Calculated properties

Q: What does a mean-field microkinetic model on r2SCAN+rVV10//rev-vdW-DF2 (worse than guessing on published processes) give for thermal ALD of W on W(110) from WF6, then B2H6 (doses: 10 Pa for 2 s then 100 Pa for 10 s, with 5 s purges) (remark: this model missed its lab check; self-limited growth)?
A: The net growth per cycle (GPC) of W at 300 °C is 14 atoms/nm² and the net growth per cycle (GPC) of W at 400 °C is 14 atoms/nm².